ωB97X-D3(BJ) run on transition state of the gas-phase protolysis MoCp(CO)2(NO) + HI → MoI(CO)2(NO) + CpH, singlet PES finished: H-C distance (forming bond) = 1.33 Å, H-C Mayer bond order (forming bond) = 0.44
ωB97X-D3(BJ) run on gaseous CoF2Cl, name: chlorodifluorocobalt finished: harmonic wavenumber (mode 1 of 6 in ascending order) = 129 cm-1, harmonic wavenumber (mode 2 of 6 in ascending order) = 147 cm-1, harmonic wavenumber (mode 3 of 6 in ascending order) = 162 cm-1, harmonic wavenumber (mode 4 of 6 in ascending order) = 445 cm-1, harmonic wavenumber (mode 5 of 6 in ascending order) = 690 cm-1, harmonic wavenumber (mode 6 of 6 in ascending order) = 743 cm-1